Simulation summary

We ran DFT-LDA on the (001) face of ScCuSSe (space group C2/m, #12) (11.7 Å thick film) and found that its theoretical smallest direct gap is 0.992 eV.
We ran MS-PBEl on the (110) face of Zr₄PtAg (space group P4/mmm, #123) (9.4 Å thick film) and found that its work function is 3.6 eV.
We ran HSE06+D3 on HfSnS₄ (space group P2₁/m, #11) and found that its theoretical smallest direct gap is 2.422 eV.
We ran WC on the (001) face of RuPt₂ (space group I4/mmm, #139) (11.7 Å thick film) and found that its mean density of states in a window of roughly ±0.2 eV centred on EF is 1.300 states/eV per atom.
We ran EAM (force field) on Ti₂WNi (space group P4/mmm, #123) (remark: without LO-TO splitting) and found that its highest Γ-point phonon frequency is 260 cm-1.
When the (112̄0) face of MgYPt₂Si₂ (space group P3̄m1, #164) (10.5 Å thick film) is calculated with r2SCAN meta-GGA, the work function is 4.2 eV.
We ran r2SCAN+rVV10 on the neutral point defect Zn(Cd) (site 1 of 3) in Cd₃Zn₄O₇ (space group R3m, #160) (42-site supercell, all Δμ = 0 relative to the elemental phases) (remark: doubtful: it includes the strain energy of another functional's geometry) and found that its formation energy E_f is -1.0 eV.
We ran r2SCAN+SOC on Sc₂ZrIr₉ (space group P4/mmm, #123) and found that its mean density of states in a window of roughly ±0.4 eV centred on EF is 0.858 states/eV per atom.
We ran r2SCAN+D3(BJ) on the point defect Rh(Ta) (site 1 of 2) in 6R-tantalum(IV) selenide (space group R3m, #160) (1 out of 8) and found that its cell parameter a is 3.467 Å, its c-axis length is 37.77 Å, its doped-site bond distance d_avg, averaged over the 6 nearest neighbours is 2.535 Å and its relative change in mean atomic volume is -0.238 %.
When the neutral point defect Heᵢ in BaInVF₆ (space group P3m1, #156) (supercell of 27 atoms) is calculated with r2SCAN meta-GGA, the greatest distance moved by any host atom is 0.199 Å.
We ran r2SCAN+rVV10 on Sn substituting for Ge (9-fold site) in BaPd6Ge4 (space group P-6m2) (1 in 12) and found that its mean density of states in a window of roughly ±0.4 eV centred on EF is 0.410 states/eV per atom.
When ordered Ta₀.₅Nb₀.₅NiAl₂ (space group Cm, #8) is calculated with GGA-PBEsol, the Debye temperature derived from elastic moduli is 377.1 K.